DFT results

1. HfMoSi (Pnma): r²SCAN formation energy from the elements -0.7 eV atom⁻¹
2. Ti3V (Cmcm): r²SCAN formation energy from the elements 0.0 eV atom⁻¹
3. LuWO4 (P-1): r²SCAN+U formation energy from the elements -2.9 eV atom⁻¹
4. YHfCoAs2 (P63mc): r²SCAN formation energy from the elements -1.2 eV atom⁻¹
5. Ca2CuBe2P3 (P63/mmc): r²SCAN+rVV10 formation energy from the elements -0.9 eV atom⁻¹
6. ordered Sr0.8Ca0.2O (C2/m): r²SCAN0 formation energy from the elements -3.0 eV atom⁻¹
7. LaTiNbO6 (P3): r²SCAN formation energy from the elements -3.4 eV atom⁻¹
8. ZrMo2O8 (Pmn21): r²SCAN+rVV10 formation energy from the elements -2.5 eV atom⁻¹
9. Ba4TiSn3Si12O36 (P312): r²SCAN formation energy from the elements -3.0 eV atom⁻¹
10. Zr5CuIn3 (P-62m), no spin: r²SCAN formation energy from the elements -0.3 eV atom⁻¹
11. MgTaN2 (R-3m): r²SCAN formation energy from the elements -1.3 eV atom⁻¹
12. ordered ScMg0.75Zn0.25 (P4/mmm): r²SCAN formation energy from the elements -0.1 eV atom⁻¹